Calculated properties

Ho5Pt2Bi in I4/mcm | r2SCAN+rVV10 | ratio of the second-greatest to the greatest of the three principal plasma energies 0.92 | share of sunlight that a flat surface absorbs 47 % | transmittance of daylight through a film 10 nm thick 37 % | plasmonic quality −ε1/ε2 at 633 nm 0.19 | reflectance at 633 nm 53 % | contrast of the reflectance between polarisations at 633 nm 9 points
TaNb₃Ga₂C₂ in P3m1 | r²SCAN | ratio of the second-greatest to the greatest of the three principal plasma energies 1 | share of sunlight that a flat surface absorbs 47 % | transmittance of daylight through a film 10 nm thick 24 % | plasmonic quality −ε1/ε2 at 633 nm 0.00 | reflectance at 633 nm 47 % | contrast of the reflectance between polarisations at 633 nm 2 points
ThCo2Al10 in Cmcm | r²SCAN | ratio of the second-greatest to the greatest of the three principal plasma energies 0.87 | share of sunlight that a flat surface absorbs 36 % | transmittance of daylight through a film 10 nm thick 14 % | plasmonic quality −ε1/ε2 at 532 nm 0.09 | reflectance at 532 nm 61 % | contrast of the reflectance between polarisations at 532 nm 6 points
RbRhBi₃ in P2₁/m | r2SCAN+rVV10 | ratio of the second-greatest to the greatest of the three principal plasma energies 0.77 | share of sunlight that a flat surface absorbs 54 % | transmittance of daylight through a film 10 nm thick 33 % | plasmonic quality −ε1/ε2 at 633 nm 0.00 | reflectance at 633 nm 45 % | contrast of the reflectance between polarisations at 633 nm 23 points
ErCu₄Cd in F4̄3m | r²SCAN | ratio of the second-greatest to the greatest of the three principal plasma energies 1 | share of sunlight that a flat surface absorbs 38 % | transmittance of daylight through a film 10 nm thick 23 % | plasmonic quality −ε1/ε2 at 800 nm 0.00 | reflectance at 800 nm 56 % | contrast of the reflectance between polarisations at 800 nm 0 points
Hf₄N₃ in R3m | r²SCAN | ratio of the second-greatest to the greatest of the three principal plasma energies 1 | share of sunlight that a flat surface absorbs 44 % | transmittance of daylight through a film 10 nm thick 31 % | plasmonic quality −ε1/ε2 at 633 nm 0.17 | reflectance at 633 nm 55 % | contrast of the reflectance between polarisations at 633 nm 13 points
TiPt₄Zn₃ in Pmma | r²SCAN | ratio of the second-greatest to the greatest of the three principal plasma energies 0.99 | share of sunlight that a flat surface absorbs 41 % | transmittance of daylight through a film 10 nm thick 21 % | plasmonic quality −ε1/ε2 at 633 nm 0.00 | reflectance at 633 nm 54 % | contrast of the reflectance between polarisations at 633 nm 5 points
ordered Ta₀.₅Nb₀.₅C in R3̄m | r²SCAN | ratio of the second-greatest to the greatest of the three principal plasma energies 1 | share of sunlight that a flat surface absorbs 34 % | transmittance of daylight through a film 200 nm thick 0.00 % | plasmonic quality −ε1/ε2 at 555 nm 0.37 | reflectance at 555 nm 48 % | contrast of the reflectance between polarisations at 555 nm 4 points
Ti2TaSn in Cmcm | r²SCAN | ratio of the second-greatest to the greatest of the three principal plasma energies 0.86 | share of sunlight that a flat surface absorbs 45 % | transmittance of daylight through a film 10 nm thick 24 % | plasmonic quality −ε1/ε2 at 633 nm 0.00 | reflectance at 633 nm 52 % | contrast of the reflectance between polarisations at 633 nm 3 points
Sc₃Pt₄In in Pmma | r²SCAN | ratio of the second-greatest to the greatest of the three principal plasma energies 0.81 | share of sunlight that a flat surface absorbs 34 % | transmittance of daylight through a film 10 nm thick 55 % | plasmonic quality −ε1/ε2 at 633 nm 1.17 | reflectance at 633 nm 66 % | contrast of the reflectance between polarisations at 633 nm 4 points
Pt5Cu2Sn in P4/mmm | r²SCAN | ratio of the second-greatest to the greatest of the three principal plasma energies 0.82 | share of sunlight that a flat surface absorbs 38 % | transmittance of daylight through a film 10 nm thick 20 % | plasmonic quality −ε1/ε2 at 633 nm 0.18 | reflectance at 633 nm 61 % | contrast of the reflectance between polarisations at 633 nm 2 points
Heusler Rh2MnSn in Fm-3m | r²SCAN | ratio of the second-greatest to the greatest of the three principal plasma energies 1 | share of sunlight that a flat surface absorbs 49 % | transmittance of daylight through a film 10 nm thick 31 % | plasmonic quality −ε1/ε2 at 633 nm 0.00 | reflectance at 633 nm 46 % | contrast of the reflectance between polarisations at 633 nm 0 points